Within DFT (PBEsol), ordered Mg$_{0.5}$Zn$_{0.5}$CN$_2$ in No. 166 (1/1 SL) is found to have an electron effective mass of 0.85 mₑ.
Within r²SCAN+SOC, La$_2$Ge$_2$Te in No. 166 is found to have a DOS near E$_F$ (about ±0.2 eV) of 0.378 states/eV per atom.
Within DD-r²SCANH, ZrTaO$_4$F in No. 17 is found to have a calculated electronic band gap of 5.9 eV.
monoclinic V6C5 in C2/m was studied in PET-OMAD-S (machine-learned potential), where its shear modulus (VRH average) equals 160.2 GPa, its aggregate Young's modulus Y (VRH) equals 394.3 GPa, its Poisson's ratio (Hill) equals 0.231, its polycrystalline longitudinal sound velocity equals 8.859 km s⁻¹, its transverse sound velocity v$_t$ of the polycrystalline aggregate equals 5.243 km s⁻¹ and its θ$_D$^el equals 817.2 K.
In$_4$Al$_2$PBi$_5$ in No. 156 (keeping the In$_4$Al$_2$PSb$_5$ lattice) was studied in DFT (PBEsol) (remark: without LO-TO splitting), where its highest Γ-point phonon frequency equals 306 1/cm.
ZrPtIn in P63/mmc was studied in DFT (PBEsol), where its calculated electronic band gap equals 0.0 eV.
BaHfSb2O8 in P-3m1 was studied in PBEsol+D3(BJ), where its elastic stiffness c33 equals 101.3 GPa, its elastic stiffness c44 equals 16.27 GPa, its Poisson's ratio (Hill) equals 0.349, its polycrystalline longitudinal sound velocity equals 4.176 km s⁻¹, its transverse sound velocity v$_t$ of the polycrystalline aggregate equals 2.009 km s⁻¹ and its θ$_D$^el equals 260.1 K.
HfV2SiC4 in P3m1 was studied in HSE12, where its calculated electronic band gap equals 0.0 eV.
Ta$_3$Nb$_2$Rh in No. 123 was studied in DFT (PBEsol), where its formation energy equals -0.2 eV per atom.
Within HSE06 hybrid DFT, MgBiAsO$_4$ in No. 8 is found to have a calculated electronic band gap of 3.6 eV.
Within r2SCAN meta-GGA, ScGeSe3 in Cmc21 (+1% biaxial strain in the (010) plane) is found to have a DOS near E$_F$ (about ±0.2 eV) of 0.239 states/eV per atom.
Within MACE-MPA-0 (machine-learned potential), Cd$_2$HgSeTe$_2$ in No. 8 is found to have a lowest optical-branch frequency at the BZ center (negative for an imaginary mode) of 29.69 1/cm.